DFT results

formula, space group, theory, formation energy per atom [eV per atom], observed
Na3VOS3, Cmc21, r2SCAN meta-GGA, -1.57, -
Ba1 Co1 F6 K1, #166, r²SCAN+U, -3.10, -
Cu1 Pt1 Zn1, #107, r2SCAN meta-GGA, -0.33, -
Br2 Cl4 Cs2 Pb1, #139, r²SCAN+rVV10, -1.56, -
F6 Rb2 Ta1, #139, r²SCAN+rVV10, -3.24, -
UIrGe, P-62m, r2SCAN meta-GGA, -0.63, -
SbPO2Cl6, C2/m, r²SCAN+D4, -1.27, -
Ge1 Hf2 Ir1, #59, DFT (PBE), -0.82, -
Ba4Fe4O9, P2/m, r²SCAN+U, -2.26, -
Au2 C4 Ca1 N4, #12, r2SCAN meta-GGA, -0.10, -
A-site-ordered perovskite SrCu3Fe4O12, -, r²SCAN+U, -1.44, -
Fe6 H2 In1 Mn1, #225, r2SCAN meta-GGA, 0.12, -
Fe1 La1 O5 Si1, #15, r2SCAN meta-GGA, -2.90, -
Au1 Br1 Mo2 S4, #35, r²SCAN+rVV10, -0.74, -
Pd1 Se5 Si2, #8, r²SCAN+rVV10, -0.46, -
MgMnFeAs2, P-4m2, r2SCAN meta-GGA, -0.36, -
Fe5 O9 Rb2, #164, r2SCAN meta-GGA, -1.68, -
Mo5As4, I4/m, r2SCAN meta-GGA, -0.32, -
Be4 Os5 V7, #3, r2SCAN meta-GGA, -0.32, -
RhBi3, Im-3, DFT (PBE), -0.14, -
Hf2 Ti1 V3, #194, DFT (PBE), 0.07, -
B6 Cr1 Sr1 Ta1, #44, r2SCAN meta-GGA, -0.42, -
Os1 P1, #62, r²SCAN+rVV10, -0.23, -
As3 Cr2 Ni1, #167, r2SCAN meta-GGA, -0.32, -
Bi4 Cl5 O8 Y3, #99, r2SCAN meta-GGA, -2.31, -
Mn3 Na1 O6, #1, r2SCAN meta-GGA, -2.02, -
I1 O2 Pa1, #12, r²SCAN+rVV10, -2.99, -
Y2GeI2, P-3m1, r²SCAN+D4, -1.45, -
calcite CaCO3, #167, DFT (PBE), -2.27, formation enthalpy = -1206.9 kJ/mol (298 K)
La4 Mn3 O12, #87, DFT (PBEsol), -2.67, -
Ca2 Cd1 Sb2, #62, r²SCAN+rVV10, -0.96, -
Al3 Mo2 Si1, #5, DFT (PBE), -0.30, -